According to DFT (PBEsol), PbVAsO6 (space group P312) has an elastic Debye temperature of 385.3 K.

At the r2SCAN meta-GGA level, Zr4C3O (space group Cmmm, orthorhombic) shows an elastic Debye temperature of 692.7 K.

At the DFT (PBEsol) level, PdHf2Si2 (space group Immm, orthorhombic) shows an elastic Debye temperature of 401.9 K.

According to DFT (PBEsol), ZrCaSiGeO7 (space group P1, triclinic) has an elastic Debye temperature of 537.2 K.